First-principles data

PBE0-D3(BJ)//ωB97X-D3(BJ) gives the gas-phase reaction between OsO4 and H2O yielding the addition product OsO3(OH)2 (remark: not checked against measurements) a ΔH‡ (298 K, singlet path, vs. separated reactants) of 105.4 kJ/mol.
CCSD(T)//ωB97X-D3(BJ) gives the gas-phase reaction between WO2Cl2 and H2O yielding the addition product WO(OH)2Cl2 (remark: not checked against measurements; its basis overbinds saddles with such heavy atoms, so the barrier is probably too low) a ΔH‡ (298 K, singlet path, vs. separated reactants) of 55.7 kJ/mol.
r²SCAN-D4//ωB97X-D3(BJ) gives SiH3N(CH3)2 + CH3OH → SiH3OCH3 + HN(CH3)2 (gas-phase protonolysis) (remark: the same calculation in ωB97M-V missed its lab check on activation energies) a ΔH‡ (298 K, singlet path, vs. separated reactants) of 38.7 kJ/mol.
r²SCAN-D4//PBE0-D3(BJ) gives the gas-phase reaction Si(iBu)(OMe)3 → SiH(OMe)3 + Me2C=CH2 (remark: not checked against measurements) an enthalpy of activation, ΔH‡, at T = 298 K for one step of 279.8 kJ/mol.